Computed values

formula	system	method	remark	isotropic hyperfine constant a_iso of mercury-199 [MHz]	anisotropic ¹⁹⁹Hg hyperfine constant b (A∥ = a + 2b) [MHz]
corundum (aluminum(III) oxide)	Hg atom occupying an Al lattice site (HgAl), charge 0, spin 1/2, about C1 symmetry, nucleus: Hg with 6 O at 2.05 to 2.31 Å, part of the defect, 2.2 Å from the atom with the most spin	HSE06 hybrid DFT	the isotropic part lacks core polarization	-1448	143